[B2GP-PLYP-D3(BJ)//ωB97X-D3(BJ)] gas-phase electron-impact dissociative ionization RhF2(OH) + e⁻ → OH⁺ + RhF2 + 2e⁻ (remark: not checked against measurements): thermodynamic threshold (T = 0 K) = 14.94 eV
[r2SCAN-D4//ωB97X-D3(BJ)] the gas-phase ion-pair formation e⁻ + PtCp(OH) → Pt(OH)⁻ + Cp⁺ + e⁻ (remark: not checked against measurements): thermodynamic threshold (T = 0 K) = 9.86 eV
[r2SCAN-D4//ωB97X-D3(BJ)] the gas-phase dissociative electron attachment e⁻ + SiH2MeCl → SiH2Cl + CH3⁻ (remark: not checked against measurements): thermodynamic threshold (T = 0 K) = 3.70 eV
[ωB97M-V//ωB97X-D3(BJ)] the gas-phase ion-pair formation e⁻ + AuMe3(PMe3) → AuMe2(PMe3)⁺ + CH3⁻ + e⁻ (remark: not checked against measurements): thermodynamic threshold (T = 0 K) = 8.25 eV
[r2SCAN-D4//ωB97X-D3(BJ)] the gas-phase dissociative electron attachment e⁻ + Ni(CO)2(PH3) → Ni(CO)2⁻ + PH3 (remark: not checked against measurements; the double hybrid and the other functionals disagree): thermodynamic threshold (T = 0 K) = 0.55 eV
[ωB97M-V//ωB97X-D3(BJ)] gas-phase ion-pair formation e⁻ + [Cu(iPr-amd)]2 → Cu(iPr-amd)⁺ + Cu(iPr-amd)⁻ (rearranged) + e⁻, iPr-amd: N,N'-diisopropylacetamidinato (remark: not checked against measurements): thermodynamic threshold (T = 0 K) = 10.02 eV
[ωB97M-V//ωB97X-D3(BJ)] gas-phase electron-impact dissociative ionization e + LaOF → LaF⁺ + O + 2e (remark: not checked against measurements): thermodynamic threshold (T = 0 K) = 12.77 eV
[ωB97M-V//ωB97X-D3(BJ)] dissociative electron attachment to gas-phase WO(OH) forming OH⁻ and WO (remark: not checked against measurements; a ground state's spin is unsure): thermodynamic threshold (T = 0 K) = 3.07 eV
[CCSD(T)//ωB97X-D3(BJ)] gas-phase dissociative ionization e⁻ + Ir(OMe) → Ir⁺ + OCH3 + 2 e⁻ (remark: not checked against measurements; a ground state's spin is unsure): thermodynamic threshold (T = 0 K) = 11.57 eV
[ωB97M-V//ωB97X-D3(BJ)] gas-phase DEA reaction TaO2F + e⁻ → TaOF⁻ + O (remark: not checked against measurements): thermodynamic threshold (T = 0 K) = 4.99 eV
[PBE0-D3(BJ)//ωB97X-D3(BJ)] gas-phase dissociative ionization e⁻ + norbornadiene → C7H7 (SMILES C1=CC2C=C[C]1C2) + H⁺ + 2 e⁻, parent molecule: bicyclo[2.2.1]hepta-2,5-diene: thermodynamic threshold (T = 0 K) = 18.13 eV
[ωB97M-V//ωB97X-D3(BJ)] gas-phase ion-pair formation e⁻ + HfMe3 → HfMe2⁺ + CH3⁻ + e⁻ (remark: not checked against measurements): thermodynamic threshold (T = 0 K) = 9.45 eV
[B2GP-PLYP-D3(BJ)//ωB97X-D3(BJ)] gas-phase ion-pair formation e⁻ + Rh(Me-amd) → Rh⁺ + Me-amd⁻ + e⁻, Me-amd: N,N'-dimethylacetamidinato (remark: not checked against measurements; a ground state's spin is unsure; spin-contaminated; an atom's spin-orbit lowering may be too small): thermodynamic threshold (T = 0 K) = 8.60 eV
[B2GP-PLYP-D3(BJ)//ωB97X-D3(BJ)] gas-phase dissociative electron attachment e⁻ + ZrCp2Cl2 → ZrCpCl2⁻ + Cp (remark: not checked against measurements; a ground state's spin is unsure): thermodynamic threshold (T = 0 K) = 3.13 eV
[PBE0-D3(BJ)//ωB97X-D3(BJ)] the gas-phase dissociative electron attachment e⁻ + SiClBr2I → SiBr2I⁻ + Cl (remark: not checked against measurements): thermodynamic threshold (T = 0 K) = 1.27 eV
[ωB97M-V//ωB97X-D3(BJ)] gas-phase electron-impact dissociative ionization e + WOF2 → WF2⁺ + O + 2e (remark: not checked against measurements): thermodynamic threshold (T = 0 K) = 15.98 eV
[r2SCAN-D4//ωB97X-D3(BJ)] gas-phase dissociative electron attachment e⁻ + W(NtBu)(NMe2)2 → W(NMe2)2 + NtBu⁻ (remark: not checked against measurements; a ground state's spin is unsure): thermodynamic threshold (T = 0 K) = 5.60 eV
[PBE0-D3(BJ)//ωB97X-D3(BJ)] gas-phase dissociative electron attachment e⁻ + SnMe2Cl2 → SnMe2Cl + Cl⁻ (remark: not checked against measurements): thermodynamic threshold (T = 0 K) = 0.48 eV
[PBE0-D3(BJ)//ωB97X-D3(BJ)] gas-phase dissociative ionization e⁻ + 4-FC6H4NH2 → C6H5FN⁺ (SMILES [NH]c1ccc(F)cc1) + H + 2 e⁻, parent molecule: 4-fluoroaniline: thermodynamic threshold (T = 0 K) = 11.69 eV
[r2SCAN-D4//ωB97X-D3(BJ)] the gas-phase dissociative electron attachment e⁻ + BOF → BO + F⁻ (remark: not checked against measurements): thermodynamic threshold (T = 0 K) = 3.47 eV
[r2SCAN-D4//ωB97X-D3(BJ)] the gas-phase dissociative ionization e⁻ + [AlMe2(OiPr)]2 → AlMe2(OiPr)⁺ + AlMe2(OiPr) + 2 e⁻ (remark: not checked against measurements): thermodynamic threshold (T = 0 K) = 11.24 eV
[PBE0-D3(BJ)//ωB97X-D3(BJ)] gas-phase dissociative ionization e⁻ + Sn(NEtMe) → Sn + NEtMe⁺ (rearranged) + 2 e⁻ (remark: not checked against measurements; an atom's spin-orbit lowering may be too small): thermodynamic threshold (T = 0 K) = 7.69 eV
[r2SCAN-D4//ωB97X-D3(BJ)] gas-phase dissociative electron attachment e⁻ + Ta(NtBu)(OH)2 → Ta(NtBu)(OH) + OH⁻ (remark: not checked against measurements): thermodynamic threshold (T = 0 K) = 3.95 eV
[CCSD(T)//ωB97X-D3(BJ)] the gas-phase dissociative electron attachment e⁻ + Sc(SH) → Sc + SH⁻ (remark: not checked against measurements; a ground state's spin is unsure): thermodynamic threshold (T = 0 K) = 0.93 eV